| Formula | System | Functional | Remark | Bulk energy of the parent phase with respect to monoclinic P21/c bulk [meV per cation] |
|---|---|---|---|---|
| Pca2_1 Hf<sub>0.5</sub>Zr<sub>0.5</sub>O<sub>2</sub> (101) slab in vacuum (8 cation layers) | polar axis c, Hf and Zr in alternate planes, with 1 × (3 O replaced by 2 N) on each face per 37 Å² cell, faces named by its polarization as cut | HSE06 on r²SCAN+rVV10 geometries | not checked against measurements | 66.5 |